{"compound": "ZrGe2Si", "space_group": "Cmcm", "method": "r²SCAN", "average volume per atom [Å3/atom]": 18}
{"compound": "Cr3B2", "space_group": "P4/mbm, No. 127", "method": "r²SCAN", "ΔEf [eV per atom]": -0.3}